DFT results

With r²SCAN, we obtain for Ti3NbSn2 in Cmmm, #65 an ε_2 at 0.5 eV excluding the intraband (Drude) term of 50, an ε_2 at 0.75 eV excluding the intraband (Drude) term of 40, an ε_2 at 1 eV excluding the intraband (Drude) term of 36, an ε_2 at 1.25 eV excluding the intraband (Drude) term of 30, an ε_2 at 1.5 eV excluding the intraband (Drude) term of 29 and an ε_2 at 2 eV excluding the intraband (Drude) term of 22.
With r²SCAN+rVV10, we obtain for C7H6ClNO3S in P2_1/c, #14 an average QTAIM atomic volume of C of 10.6 Å^3, an average QTAIM atomic volume of H of 5.6 Å^3, an average QTAIM atomic volume of O of 15.8 Å^3, an average QTAIM atomic volume of N of 6.5 Å^3, an average QTAIM atomic volume of S of 15.2 Å^3 and an average QTAIM atomic volume of Cl of 30.7 Å^3.
Calculations on MgSb4Se7 in C2/m, #12 with r²SCAN + SOC yield a VB spin splitting of 0.00 meV, a valence-band spin-splitting strength α_v of 0.00 eV Å, a conduction-band spin splitting of 0.00 meV and a conduction-band spin-splitting constant α of 0.00 eV Å.
With r²SCAN+rVV10, we obtain for Ga(NH3)2Cl3 in C2/m, #12 a heat of formation of -0.8 eV per atom.
With r²SCAN+rVV10, we obtain for Li3Tl3CdCl8 in R-3m a heat of formation of -1.6 eV per atom.
Calculations on FrAm(PO4)2 in C2/m, #12 with r²SCAN shifted to the HSE06 gap yield a refractive index in the long-wavelength limit of 2.12, a high-frequency relative permittivity of 4.48, a n at 589 nm of 2.51, a long-wavelength Δn of 0.215, a birefringence at 589 nm of 0.581 and an E_onset (direct absorption, α = 1/μm) of 1.55 eV.
Calculations on Y2MgNi4Sn3 in P-4m2, #115 with r²SCAN yield a reflectance dip wavelength of 480 nm and a dip reflectivity R_dip of 36 %.
Calculations on ScPd2Bi in Fm-3m with r²SCAN yield an ε_2 at 0.5 eV excluding the intraband (Drude) term of 32, an ε_2 at 0.75 eV excluding the intraband (Drude) term of 33, an ε_2 at 1 eV excluding the intraband (Drude) term of 28, an ε_2 at 1.25 eV excluding the intraband (Drude) term of 26, an ε_2 at 1.5 eV excluding the intraband (Drude) term of 37 and an ε_2 at 2 eV excluding the intraband (Drude) term of 15.
Calculations on La3Al2Ge2 in Immm with r²SCAN yield a logarithmic volume derivative of the magnetic moment of 0.12 and a bulk modulus −V(∂P/∂V) of 65.8 GPa.
With r²SCAN+rVV10, we obtain for In(SeH)Se in Pc, #7 an effective electron mass at 15° to the ab-plane normal of 0.18 mₑ, an electron effective mass along the b axis of 0.19 mₑ and an electron effective mass along a direction 15° from [100] of 0.21 mₑ.
Calculations on LaMnO4 in P2_1/c, #14 with r²SCAN+U yield a conduction-band effective mass 5° off the bc-plane normal of 1.9 mₑ, an electron effective mass along a direction 5° from [001] of 10 mₑ and an electron effective mass along the b axis of 11 mₑ.
With r²SCAN, we obtain for Ca2LaRh2 in Immm an average QTAIM atomic volume of Ca of 15.4 Å^3, an average QTAIM atomic volume of La of 25.4 Å^3 and an average QTAIM atomic volume of Rh of 33.9 Å^3.